Simulation summary

LDA run on trigonal Al2PAs(11-20) surface [P3m1], 3.9-Å-thick slab finished: mean distance to the closest neighbouring atom = 2.315 Å, extent of the slab's atomic coordinates along the surface normal = 2.515 Å, minimum distance between any two atoms = 2.286 Å
PBEsol run on IrCoGeSi [P21], (001) surface, 14.1 Å film finished: mean distance to the closest neighbouring atom = 2.347 Å, extent of the slab's atomic coordinates along the surface normal = 13.57 Å, minimum distance between any two atoms = 2.231 Å
PBE run on monoclinic NiCoGeSi(100) surface [P21], 13.7-Å-thick slab finished: mean distance to the closest neighbouring atom = 2.342 Å, extent of the slab's atomic coordinates along the surface normal = 12.54 Å, minimum distance between any two atoms = 2.287 Å
PBEsol run on TiGeSi [Fdd2], (100) surface, 3.7 Å film finished: mean distance to the closest neighbouring atom = 2.491 Å, extent of the slab's atomic coordinates along the surface normal = 2.784 Å, minimum distance between any two atoms = 2.461 Å
PBEsol run on Ag(001) surface, 6.2-Å-thick slab finished: mean distance to the closest neighbouring atom = 2.842 Å, extent of the slab's atomic coordinates along the surface normal = 3.983 Å, minimum distance between any two atoms = 2.842 Å
r²SCAN run on trigonal Zn2SeS(11-20) surface [P3m1], 7.8-Å-thick slab finished: mean distance to the closest neighbouring atom = 2.320 Å, extent of the slab's atomic coordinates along the surface normal = 6.391 Å, minimum distance between any two atoms = 2.239 Å
PBE run on orthorhombic PbPdSr4(100) surface [Pmn21], 10.7-Å-thick slab finished: mean distance to the closest neighbouring atom = 3.122 Å, extent of the slab's atomic coordinates along the surface normal = 8.587 Å, minimum distance between any two atoms = 2.978 Å
PBEsol run on delta-WN(11-20) surface, 5.7-Å-thick slab finished: mean distance to the closest neighbouring atom = 2.092 Å, extent of the slab's atomic coordinates along the surface normal = 4.107 Å, minimum distance between any two atoms = 2.072 Å
PBE run on IrPtSi2 [P21/m], (010) surface, 5.4 Å film finished: mean distance to the closest neighbouring atom = 2.366 Å, extent of the slab's atomic coordinates along the surface normal = 3.450 Å, minimum distance between any two atoms = 2.327 Å
PBE run on orthorhombic TiO2(001) surface [Pnma], 9.1-Å-thick slab finished: mean distance to the closest neighbouring atom = 1.861 Å, extent of the slab's atomic coordinates along the surface normal = 7.776 Å, minimum distance between any two atoms = 1.808 Å
PBE run on In4NPAs2 [Cm], (010) surface, 6.2 Å film finished: mean distance to the closest neighbouring atom = 2.381 Å, extent of the slab's atomic coordinates along the surface normal = 4.908 Å, minimum distance between any two atoms = 2.100 Å
PBE run on LaAl4 [I4/mmm], (100) surface, 6.5 Å film finished: mean distance to the closest neighbouring atom = 2.789 Å, extent of the slab's atomic coordinates along the surface normal = 4.611 Å, minimum distance between any two atoms = 2.592 Å
PBEsol run on hexagonal Hf2N2S(11-20) surface [P63/mmc], 5.3-Å-thick slab finished: mean distance to the closest neighbouring atom = 2.138 Å, extent of the slab's atomic coordinates along the surface normal = 6.152 Å, minimum distance between any two atoms = 2.026 Å
PBEsol run on hexagonal Fe3Mn(11-20) surface [P-6m2], 3.7-Å-thick slab (remark: doubtful) finished: mean distance to the closest neighbouring atom = 2.242 Å, extent of the slab's atomic coordinates along the surface normal = 2.259 Å, minimum distance between any two atoms = 2.163 Å
PBEsol run on monoclinic PbSO3(010) surface [P21/m], 5.3-Å-thick slab finished: mean distance to the closest neighbouring atom = 1.706 Å, extent of the slab's atomic coordinates along the surface normal = 4.801 Å, minimum distance between any two atoms = 1.490 Å
PBE run on L12 SnPd3(111) surface, 7.0-Å-thick slab finished: mean distance to the closest neighbouring atom = 2.818 Å, extent of the slab's atomic coordinates along the surface normal = 4.660 Å, minimum distance between any two atoms = 2.811 Å
PBE run on tetragonal MoWGe2Si2(110) surface [P4mm], 7.0-Å-thick slab finished: mean distance to the closest neighbouring atom = 2.564 Å, extent of the slab's atomic coordinates along the surface normal = 5.107 Å, minimum distance between any two atoms = 2.503 Å
r²SCAN run on trigonal AlGaPAs(11-20) surface [P3m1], 9.8-Å-thick slab finished: mean distance to the closest neighbouring atom = 2.368 Å, extent of the slab's atomic coordinates along the surface normal = 8.419 Å, minimum distance between any two atoms = 2.286 Å
PBEsol run on orthorhombic ZnMgO2(100) surface [Cmmm], 3.9-Å-thick slab finished: mean distance to the closest neighbouring atom = 1.913 Å, extent of the slab's atomic coordinates along the surface normal = 2.709 Å, minimum distance between any two atoms = 1.901 Å
r²SCAN run on Ti2Pt2GeSi [R3m], (11-20) surface, 6.2 Å film finished: mean distance to the closest neighbouring atom = 2.477 Å, extent of the slab's atomic coordinates along the surface normal = 4.423 Å, minimum distance between any two atoms = 2.398 Å
rVV10 run on rhombohedral GeSb2S2Te2 [R3m], freestanding sheet, 2 monolayers finished: mean distance to the closest neighbouring atom = 2.837 Å, thickness excluding van der Waals radii = 24.35 Å, average interlayer distance d = 13.45 Å
PBE run on monoclinic Sn2MgO3(010) surface [P21/m], 6.0-Å-thick slab finished: mean distance to the closest neighbouring atom = 2.065 Å, extent of the slab's atomic coordinates along the surface normal = 4.152 Å, minimum distance between any two atoms = 1.957 Å
PBE run on antifluorite Be2B(110) surface, 9.7-Å-thick slab finished: mean distance to the closest neighbouring atom = 1.942 Å, extent of the slab's atomic coordinates along the surface normal = 7.897 Å, minimum distance between any two atoms = 1.911 Å
r2SCAN+D3(BJ) run on monoclinic ZnSn5O6 [Pm], freestanding sheet, 1L nanosheet finished: mean distance to the closest neighbouring atom = 2.120 Å, thickness excluding van der Waals radii = 2.480 Å, cell parameter a = 3.947 Å, unit-cell parameter b = 10.92 Å